DFT results

| Crystal | Symmetry | Case | Theory | Result |
|---|---|---|---|---|
| CuAu-ordered AlGaN$_2$ | - | $\mathrm{N_{Ga}}$ center | DFT-HSE06 | E(+/2+) - E$_{VBM}$ 1.11 eV; E$_{CBM}$ - E(+/2+) 3.05 eV; E(0/+) - E$_{VBM}$ 2.07 eV; donor ionization energy (0/+) 2.09 eV; acceptor ionization energy (-/0) 2.51 eV; E$_{CBM}$ - E(-/0) 1.66 eV |
| Zr2Co12P7 | P-6 | - | DFT-r2SCAN | magnetic moment per atom 0.4 μ_B/atom |